{"compound": "NaYPO4F", "space_group": "C2/m, No. 12", "system": "calcium atom occupying an yttrium lattice site, 1 in 4", "method": "HSE06", "calculated largest spacing between adjacent energy levels near the Fermi level [eV]": 5.985, "calculated ε(lowest unoccupied) − ε(highest occupied) [eV]": 1.132, "net spin magnetization integrated over the cell [Bohr magnetons]": 1, "maximum local spin moment [Bohr magnetons]": 0.449}